With r²SCAN, we obtain for LiHfIrSi in F-43m, No. 216 a valence-band separation E_v1 − E_v2 of 0.00 eV.